First-principles data

formula, space group, functional, remark, result
Sn3ZrS7Te, P3m1, rVV10, -, energy of formation -0.69 eV per atom
Sr2LaFeO6, "Fm-3m, cubic", PBEsol, not the ground state, calculated band gap 0.43 eV